r2SCAN run on amorphous oxide of In and Zn in the atomic ratio 5:1, In atom (neighbours O at 2.18, 2.24, 2.28, 2.34, 2.39 and 2.54 Å; H at 1.82 Å; nearest metal In at 3.26 Å; 1.82 Å from the defect) at an O vacancy with one H 2.3 Å away (charge 0; as H on metal; the missing O was bonded to 3 In; the metals nearest to the vacant site are In at 1.9 Å, In at 2.1 Å, In at 2.2 Å, In at 2.9 Å and In at 3.3 Å) (remark: not checked against measurements; a learned potential made the glass; it may ionize in a larger cell; this method's Ga and In couplings were 30 to 70% too small in two measured radicals; the isotropic part lacks core polarization; this form is never the stable one in HSE06) finished: a_iso(¹¹⁵In) = 186 MHz, weakest principal hyperfine coupling to the indium-115 nucleus = 177 MHz, ¹¹⁵In hyperfine interaction along the principal axis of second-strongest coupling = 178 MHz, ¹¹⁵In A-tensor principal value (largest by absolute value) = 204 MHz